TaN(001)/amorphous Al2O3/TaN(001) with an excess of 4.8 O atoms nm⁻², N atom (bonded to 4 Ta at 2.06 to 2.38 Å and 1 La at 2.48 Å; bonded to the added La; in the electrode's outer plane) at La on Ta's site (0.8 Å outside the electrode's outer plane) in a stack
functional: r2SCAN meta-GGA
remark: one small model of the interface; the stack has a lower, rebuilt form; includes a wider rearrangement of the stack; atoms move off their sites
Bader atomic charge Q_B(N) in the electronic ground state: -1.71 e

dimerized Ge(100) (2×1) fully covered by OH/H pairs, one per dimer, with the OH groups in line along one side of the row, N atom (in F2N; bonded to 2 F, and to Ge of the surface) of reacted NF3 (split into F2N (on Ge) and F (on Ge)), adsorbate coverage of 0.78 per nm²
functional: r²SCAN on r²SCAN+rVV10 geometries
remark: other products may be lower
Bader effective charge of nitrogen in the ground state: 0.09 e

NH-terminated TiN(111) (1 ML of NH on the sites of the next N layer), N atom (in C7H13N2Ti; bonded to 2 H and Ti; accepting an H bond from N, donating an H bond to N) of the adsorbed product of the step N-Ti(C5H5)(NMe2)2* + NH3 → N-Ti(C5H5)(NH2)(NMe2)* + HNMe2 (earlier: TiCp(NMe2)3 binds at N-H and loses NMe2 as HNMe2), adsorbate coverage of 1.08 per nm²
functional: r²SCAN on r²SCAN+rVV10 geometries
remark: an idealized termination; the product may have lower forms
Bader effective charge of nitrogen in the ground state: -1.29 e

AlN, Ti_Al–Sc_Al pair, defect charge of +1
functional: r2SCAN meta-GGA
Bader charge on a single N atom at 1.2 Å from the defect centre: -1.98 e
Bader charge on a single N atom at 2.0 Å from the defect centre: -2.15 e
mean Bader charge on 2 N atoms at 2.6 Å from the defect centre: -2.24 e
mean Bader charge on 2 Al atoms at 2.7 Å from the defect centre: 2.40 e
Bader charge on a single Al atom at 2.8 Å from the defect centre: 2.40 e
mean Bader charge on 2 N atoms at 3.0 Å from the defect centre: -2.12 e

an extra N atom in amorphous Ta4N, in one cell, at the most stable site, with nearby atoms Ta 2.08, Ta 2.10, Ta 2.22, Ta 2.31, Ta 2.39, Ta 2.39 Å away
functional: r2SCAN meta-GGA
remark: a learned potential made the glass
N Bader charge: -1.74 e
partial atomic volume Ω_N (rough estimate): 3.8 Å3
maximum atomic displacement in the host (occurring for Ta): 0.53 Å

clean Si0.5Ge0.5(100)-p(2×2) with buckled dimers, N atom (bonded to H and 2 C, and to Si of the surface) of intact adsorbed HNMe2, adsorbate coverage of 0.82 per nm²
functional: r²SCAN on r²SCAN+rVV10 geometries
remark: one random arrangement of the alloy
Bader effective charge of nitrogen in the ground state: -1.35 e
final-state partial charge on N from Bader analysis, including the charge of the core hole: -1.30 e
Bader electrons gained by the adsorbate upon core-hole creation (overestimates the charge transfer): 0.26

uncovered, distorted (100) face of TaN in its cubic phase, N atom (bonded to 2 C and Hf, and to Ta of the surface; N-C 1.47 to 1.48 Å, N-Hf 2.13 Å, N-surface Ta 2.37 Å) of intact adsorbed Hf(NEtMe)4, adsorbate coverage of 0.65 per nm²
functional: r²SCAN on r²SCAN+rVV10 geometries
remark: the thin slab distorts; the surface is metastable, as it has a lower form; the hole is probably overscreened in this small cell
final-state partial charge on N from Bader analysis, including the charge of the core hole: -1.20 e
Bader electrons gained by the adsorbate upon core-hole creation (overestimates the charge transfer): 0.60

additional N atom in a-Ru37Ta37N26, in one cell, at the most stable site, with nearby atoms Ru 2.00, Ta 2.04, Ta 2.05, Ta 2.06 Å away
functional: r2SCAN meta-GGA
remark: a learned potential made the glass
N Bader charge: -1.44 e
partial atomic volume Ω_N (rough estimate): 5.3 Å3
maximum atomic displacement in the host (occurring for Ru): 0.61 Å

GaN, V_N–Cd_Ga pair, defect charge of 0
functional: r2SCAN meta-GGA
remark: the vacancy's electrons may be shared out unevenly
mean Bader charge on 2 N atoms at 3.6 Å from the defect centre: -1.60 e
mean Bader charge on 2 N atoms at 3.8 Å from the defect centre: -1.60 e

non-crystalline HfO2 carrying 6.7 OH per nm² of surface, N atom (bonded to 2 C and Mo; accepting an H bond from O) of intact adsorbed Mo(NMe2)4, adsorbate coverage of 0.84 per nm²
functional: r²SCAN on r²SCAN+rVV10 geometries
remark: one small patch, and a learned potential made the glass; a lower magnetic state wasn't used; at best metastable, as a reacted form is lower
Bader effective charge of nitrogen in the ground state: -1.21 e
final-state partial charge on N from Bader analysis, including the charge of the core hole: -1.17 e
Bader electrons gained by the adsorbate upon core-hole creation (overestimates the charge transfer): 0.17

adsorbate-free W(110), N atom (bonded to 3 H, and to W of the surface) of intact adsorbed NH3, adsorbate coverage of 0.88 per nm²
functional: r²SCAN on r²SCAN+rVV10 geometries
Bader effective charge of nitrogen in the ground state: -1.28 e
final-state partial charge on N from Bader analysis, including the charge of the core hole: -1.42 e
Bader electrons gained by the adsorbate upon core-hole creation (overestimates the charge transfer): 0.47

β-Si3N4 in P63/m, Ge on Si's site next to Ti on Si's site, charge 0
functional: r2SCAN meta-GGA
Bader charge on a single N atom at 0.9 Å from the defect centre: -1.83 e
Bader charge on a single N atom at 2.2 Å from the defect centre: -2.09 e
Bader charge on a single N atom at 2.3 Å from the defect centre: -2.10 e
mean Bader charge on 2 Si atoms at 2.6 Å from the defect centre: 3.12 e
Bader charge on a single N atom at 2.7 Å from the defect centre: -2.07 e
Bader charge on a single N atom at 2.9 Å from the defect centre: -2.12 e

α-Al2O3(0001) chlorinated to 5.1 terminal Cl and 5.1 bridging OH per nm², N atom (in C9H24HfN3; bonded to 2 C and Hf) of the adsorbed product of the step O-H* + Hf(NEtMe)4 → O-Hf(NEtMe)3* + HNEtMe, adsorbate coverage of 0.73 per nm²
functional: r²SCAN on r²SCAN+rVV10 geometries
remark: the product may have lower forms
Bader effective charge of nitrogen in the ground state: -1.25 e
final-state partial charge on N from Bader analysis, including the charge of the core hole: -1.18 e
Bader electrons gained by the adsorbate upon core-hole creation (overestimates the charge transfer): 0.22

hydroxylated α-cristobalite SiO2(101) (single silanols, 4.9 OH/nm²), N atom (in C12H31GaN3; bonded to 2 C and Ga) of reacted Ga(NEt2)3 (turned into C12H31GaN3 (with H from the slab, on O)), adsorbate coverage of 0.61 per nm²
functional: r²SCAN on r²SCAN+rVV10 geometries
remark: other products may be lower
Bader effective charge of nitrogen in the ground state: -1.31 e
final-state partial charge on N from Bader analysis, including the charge of the core hole: -1.19 e
Bader electrons gained by the adsorbate upon core-hole creation (overestimates the charge transfer): 0.10

an extra N atom in amorphous Ru80P20, in one cell, at the most stable site, with nearby atoms Ru 1.94, Ru 1.97, Ru 2.00, Ru 2.02 Å away
functional: r2SCAN meta-GGA
remark: a learned potential made the glass
N Bader charge: -0.96 e
partial atomic volume Ω_N (rough estimate): 6.7 Å3
maximum atomic displacement in the host (occurring for Ru): 0.44 Å

non-crystalline Ta2O5 carrying 4.7 OH per nm² of surface, N atom (in C7H12NOZr; bonded to 2 C and Zr) of the adsorbed product of the step O-Zr(C5H5)(NMe2)2* + H2O → O-Zr(C5H5)(NMe2)(OH)* + HNMe2 (earlier: ZrCp(NMe2)3 binds at O-H and loses NMe2 as HNMe2), adsorbate coverage of 0.79 per nm²
functional: r²SCAN on r²SCAN+rVV10 geometries
remark: one small patch, and a learned potential made the glass; the surface is metastable, as it has a lower form; the product may have lower forms
Bader effective charge of nitrogen in the ground state: -1.28 e
final-state partial charge on N from Bader analysis, including the charge of the core hole: -1.20 e
Bader electrons gained by the adsorbate upon core-hole creation (overestimates the charge transfer): 0.13

bare β-Ga2O3(010), N atom (in C2H6N; bonded to 2 C, and to 2 Ga of the surface) of reacted SiMe2(NMe2)2 (split into C4H12NSi (on Ga and O) and C2H6N (on Ga)), coverage 0.73 per nm²
functional: r²SCAN on r²SCAN+rVV10 geometries
remark: the surface is metastable, as it has a lower form; other products may be lower
Bader effective charge of nitrogen in the ground state: -1.24 e
final-state partial charge on N from Bader analysis, including the charge of the core hole: -1.19 e
Bader electrons gained by the adsorbate upon core-hole creation (overestimates the charge transfer): 0.39

bixbyite In2O3 in Ia-3, Ti_In–N_O pair, charge +2, on the In site with 6 O at 2.13 to 2.23 Å, atom: N with 1 O at 1.51 Å, 1 Ti at 1.93 Å and 2 In at 2.36 Å, part of the defect
functional: r2SCAN meta-GGA
ground-state partial charge on nitrogen from Bader analysis: -0.84 e

hydroxylated monoclinic ZrO2(-111) surface (4.5 bridging OH/nm²), N atom (in C6H17HfN2O; bonded to 2 C and Hf, and to Zr of the surface) of the adsorbed product of the step O-Hf(NEtMe)3* + H2O → O-Hf(NEtMe)2(OH)* + HNEtMe (earlier: Hf(NEtMe)4 binds at O-H and loses NEtMe as HNEtMe), adsorbate coverage of 0.75 per nm²
functional: r²SCAN on r²SCAN+rVV10 geometries
remark: the product may have lower forms
Bader effective charge of nitrogen in the ground state: -1.31 e
final-state partial charge on N from Bader analysis, including the charge of the core hole: -1.21 e
Bader electrons gained by the adsorbate upon core-hole creation (overestimates the charge transfer): 0.21

dimerized Si(100) (2×1) fully covered by NH2/H pairs, one per dimer, with the NH2 groups in line along one side of the row, surface N atom (bonded to 2 H and Si, and to B of the adsorbate; level with the adsorbate-free surface's top heavy atom) beside intact adsorbed BF3, adsorbate coverage of 0.85 per nm²
functional: r²SCAN on r²SCAN+rVV10 geometries
Bader effective charge of nitrogen in the ground state: -1.69 e
final-state partial charge on N from Bader analysis, including the charge of the core hole: -1.47 e

monoclinic ZrO2(010) between TiN(001) electrodes with 5.5 more O per nm², N atom (bonded to 1 B at 1.44 Å and 5 Ti at 2.12 to 2.43 Å; bonded to the added B; in the electrode's outer plane) at interstitial B (1.2 Å outside the electrode's outer plane) in a stack
functional: r2SCAN meta-GGA
remark: one small model of the interface; includes a wider rearrangement of the stack
Bader atomic charge Q_B(N) in the electronic ground state: -2.02 e